{"formula": "monolayer MoTeS stacked on monolayer PtSSe", "xc": "HSE06 with r²SCAN's spin-orbit shift", "theoretical lower sheet's gap [eV]": 2.11, "theoretical upper sheet's gap [eV]": 1.49}
{"formula": "monolayer HfS2 stacked on monolayer PdS2", "xc": "HSE06 with r²SCAN's spin-orbit shift", "theoretical lower sheet's gap [eV]": 2.21, "theoretical upper sheet's gap [eV]": 2.01}
{"formula": "monolayer HfS2 stacked on monolayer phosphorene", "xc": "HSE06 with r²SCAN's spin-orbit shift", "theoretical lower sheet's gap [eV]": 1.55, "theoretical upper sheet's gap [eV]": 2.01}
{"formula": "monolayer BiTeI stacked on monolayer CdPSe3", "xc": "HSE06 with r²SCAN's spin-orbit shift", "theoretical lower sheet's gap [eV]": 2.37, "theoretical upper sheet's gap [eV]": 1.17}
{"formula": "monolayer PtSSe stacked on monolayer phosphorene", "xc": "HSE06 with r²SCAN's spin-orbit shift", "theoretical lower sheet's gap [eV]": 1.55, "theoretical upper sheet's gap [eV]": 2.11}
{"formula": "monolayer ZrS3 stacked on monolayer SiH", "xc": "HSE06 with r²SCAN's spin-orbit shift", "theoretical lower sheet's gap [eV]": 2.91, "theoretical upper sheet's gap [eV]": 2.01}
{"formula": "monolayer WSTe stacked on monolayer HfS2", "xc": "HSE06 with r²SCAN's spin-orbit shift", "remark": "unreliable, as it has next to no gap", "theoretical lower sheet's gap [eV]": 2.01, "theoretical upper sheet's gap [eV]": 1.65}
{"formula": "monolayer GeSe stacked on monolayer WSi2N4", "xc": "HSE06 with r²SCAN's spin-orbit shift", "theoretical lower sheet's gap [eV]": 2.73, "theoretical upper sheet's gap [eV]": 1.82}
{"formula": "monolayer GaSe stacked on monolayer GeH", "xc": "HSE06 with r²SCAN's spin-orbit shift", "theoretical lower sheet's gap [eV]": 1.95, "theoretical upper sheet's gap [eV]": 2.98}
{"formula": "monolayer In2Se3-tet stacked on monolayer ZrSSe", "xc": "HSE06 with r²SCAN's spin-orbit shift", "theoretical lower sheet's gap [eV]": 1.38, "theoretical upper sheet's gap [eV]": 1.50}
{"formula": "monolayer WSeS stacked on monolayer WS2", "xc": "HSE06 with r²SCAN's spin-orbit shift", "theoretical lower sheet's gap [eV]": 2.04, "theoretical upper sheet's gap [eV]": 1.90}
{"formula": "monolayer BiTeBr stacked on monolayer SnS2", "xc": "HSE06 with r²SCAN's spin-orbit shift", "theoretical lower sheet's gap [eV]": 2.46, "theoretical upper sheet's gap [eV]": 1.41}
{"formula": "monolayer ZrSeS stacked on monolayer Mo0.5W0.5Se2", "xc": "HSE06 with r²SCAN's spin-orbit shift", "theoretical lower sheet's gap [eV]": 1.76, "theoretical upper sheet's gap [eV]": 1.38}
{"formula": "monolayer Mo0.75W0.25Se2 stacked on monolayer PtTeSe", "xc": "HSE06 with r²SCAN's spin-orbit shift", "theoretical lower sheet's gap [eV]": 1.13, "theoretical upper sheet's gap [eV]": 1.78}
{"formula": "monolayer HfS2 stacked on monolayer SiH", "xc": "HSE06 with r²SCAN's spin-orbit shift", "theoretical lower sheet's gap [eV]": 2.91, "theoretical upper sheet's gap [eV]": 2.01}
{"formula": "monolayer PtSSe stacked on monolayer MoTe2", "xc": "HSE06 with r²SCAN's spin-orbit shift", "theoretical lower sheet's gap [eV]": 1.37, "theoretical upper sheet's gap [eV]": 2.11}